First-principles data

With r²SCAN, we obtain for the (1 0 0) surface plane of monoclinic Zr3H5 [C2/m] a surface energy of 1.55 J/m².